Simulation summary

formula	symmetry	case	method	remark	magnetic moment per atom [μB per atom]
triclinic CrAu8Ag2	P-1	(100) face, 9.8 Å film	HISS	not the ground state	0.41
TiAu	-	(100) film, about 14 Å thick	vdW-DF	-	0.39
CoNiCu	P4mm	(110) surface, 5.2 Å film	DFT-r2SCAN	-	0.88
η-Mn3N2	-	(110) face, 7.9 Å film	DFT-r2SCAN	not the ground state	2.26